DFT results

| crystal | symmetry | system | theory | remark | result |
|---|---|---|---|---|---|
| TiRhCoSn(110) surface | F4̄3m, no. 216 | 6.5 Å film | LDA | not the ground state; doubtful | largest on-site spin moment 0.000 Bohr magnetons |
| MgNi₅P₂(010) surface | Immm, no. 71 | 12.7 Å film | r2SCAN | - | electronic density of states near the Fermi level (within about 0.2 eV) 0.585 states/eV per atom |
| Nb₂RhAu₂ | Immm, no. 71 | neutral rhodium vacancy, 35-atom cell, from the pure elements | r2SCAN | - | formation enthalpy 3.43 eV |
| Rh8Ni | I4/mmm | (110) surface, 5.6 Å film | PBEsol | - | specific surface energy 2.72 J/m^2 |
| ordered Mg₀.₁₂₅Zn₀.₈₇₅O | C2, no. 5 | neutral lithium interstitial defect, 32-atom cell, from the pure elements | HSE06 | doubtful: it includes the strain energy of another functional's geometry | formation enthalpy 0.15 eV |
| SrLaCo(001) surface | Cmcm, no. 63 | 7.9 Å film | r2SCAN | - | electronic density of states near the Fermi level (within about 0.2 eV) 1.128 states/eV per atom |
| KTl₂TaSe₄ | I4̄2m, no. 121 | - | PBE0-1/3 | - | computed width of the largest electronic gap close to EF 4.055 eV; computed energy of the lowest unoccupied state relative to the highest occupied state 4.055 eV |
| AlBiS₂ | C2/m, no. 12 | lead dopant on an aluminum site, 1 in 8 | r2SCAN+SOC | doubtful | electronic density of states near the Fermi level (within about 0.4 eV) 0.177 states/eV per atom |
| Pt₂ZnSi₂(110) surface | C2/m, no. 12 | 16.5 Å film | PET-OMat-S (machine-learned potential) | - | specific surface energy 1.18 J/m^2 |
| ScIn₂S₄ | Imma, no. 74 | tin dopant on an indium site (4-fold site), 1 in 8 | r2SCAN+D3(BJ)-ATM | - | electronic density of states near the Fermi level (within about 0.4 eV) 0.289 states/eV per atom |
| SnHg₃S₄(100) surface | I4̄2m, no. 121 | 6.0 Å film | PBEsol | - | computed band gap 1.67 eV |
| Ba₂Ir₃O₉ | I23, no. 197 | - | vdW-DF | doubtful: it includes the strain energy of another functional's geometry | formation energy per atom -1.71 eV per atom |
| As₂SSe₂ | R3̄m, no. 166 | freestanding sheet, 1 layer | rev-vdW-DF2 | - | ionisation energy 5.55 eV |
| MoRu₂ | - | thin film exposing the (0001) face, about 13 Å thick | WC | - | electronic density of states near the Fermi level (within about 0.2 eV) 0.991 states/eV per atom |
| RuCo2CuAl4 | C2/m | Ni substituting for Co, 1 in 8 | HSE06 | - | electronic density of states near the Fermi level (within about 0.4 eV) 0.172 states/eV per atom |
| Y₄PdAg₂Ga(101̄0) surface | R3̄m, no. 166 | 7.2 Å film | r2SCAN | - | nearest-neighbor distance averaged over all atoms 2.950 angstrom; slab thickness d between the centres of the outermost atoms 5.832 angstrom; shortest interatomic distance d_min 2.775 angstrom |
| CaMgAgInSe4 | I-4 | - | r2SCAN | - | V/N 29.2 Å^3/atom |
| Y₂Rh₃Cu | R3̄m, no. 166 | - | HSE06 | - | electronic density of states near the Fermi level (within about 0.4 eV) 0.558 states/eV per atom |
| Ta₃MoAs₃P | Cm, no. 8 | neutral tantalum vacancy (site 3 of 3), 24-atom cell | r2SCAN | - | electronic density of states near the Fermi level (within about 0.4 eV) 0.340 states/eV per atom |
| Zr₃FeAl₃Si₂ | P6̄2m, no. 189 | hafnium dopant on a zirconium site, 16.7% Hf | r2SCAN | - | electronic density of states near the Fermi level (within about 0.4 eV) 0.575 states/eV per atom |
| ordered BaIn₀.₅Ga₁.₅ | Fmmm, no. 69 | neutral indium-on-gallium antisite defect (site 1 of 2), 24-atom cell | optB88-vdW | - | electronic density of states near the Fermi level (within about 0.4 eV) 0.634 states/eV per atom |
| ordered Sn₀.₃Ge₀.₃Si₀.₄ | Cm, no. 8 | - | r2SCAN | - | cell parameter a 13.69 angstrom; b lattice parameter 4.126 angstrom; lattice constant c 10.11 angstrom |
| rhombohedral yttrium oxychloride | - | bromine dopant on a chlorine site, 1 in 8 | LDA | - | computed width of the largest electronic gap close to EF 4.016 eV; computed energy of the lowest unoccupied state relative to the highest occupied state 4.016 eV |
| In6AsSb5 | P4mm | neutral In vacancy (next to 2 In and 4 Sb), 24-atom cell, from the pure elements | HSE06 | doubtful: it includes the strain energy of another functional's geometry | formation enthalpy 0.02 eV |
| SrNi2Si2 | I4/mmm | - | PBEsol+DMFT | - | max. long-lived d moment (PM state) 0.056 Bohr magnetons; largest unscreened (instantaneous) d-shell local moment 0.972 Bohr magnetons; quasiparticle mass renormalisation 1.156 |
| Cu₂InAlO₄ | Pmma, no. 51 | neutral oxygen vacancy (next to 2 Al, 1 Cu and 1 In), 32-atom cell | r2SCAN | - | mean outward NN displacement Δr around the defect -0.058 angstrom; largest displacement of a host atom 0.847 angstrom |
| Ca₃Pd₂ | R3̄, no. 148 | neutral calcium-on-palladium antisite defect, 30-atom cell | PBEsol | - | electronic density of states near the Fermi level (within about 0.4 eV) 0.505 states/eV per atom |
| SrCaRu2Pb4O12 | P-1 | - | AM05 | - | electronic density of states near the Fermi level (within about 0.4 eV) 0.419 states/eV per atom; spin polarisation in the vicinity of the Fermi level 8.90 %; largest on-site spin moment 0.999 Bohr magnetons |
| WRh₃(100) surface | Pmmn, no. 59 | 4.3 Å film | PBEsol | - | electronic density of states near the Fermi level (within about 0.2 eV) 1.374 states/eV per atom |
| NiPdIr4Si4 | C2/m | - | SevenNet-l3i5 (machine-learned potential) | - | bulk modulus 187 GPa |
| beta-TaNO | P21/c | (100) surface, 9.8 Å film | PBEsol | - | electron affinity 5.24 eV |
| Ba2Pt3ZnSi4 | C222 | La substituting for Ba, 1 in 6 | vdW-DF-C09 | doubtful: it includes the strain energy of another functional's geometry | energy of substitution -1.08 eV |